Calculated properties

| Crystal | Space group | Method | net magnetization [μ_B/atom] |
|---|---|---|---|
| Ti2Ag3 | I4/mmm | SCAN+rVV10 | 0.4 |